Crystal, Space group, System, Method, WF [eV]
ordered Cs₀.₂₅Rb₀.₇₅(110) surface, #225, 16.0 Å thick film, r²SCAN, 2.20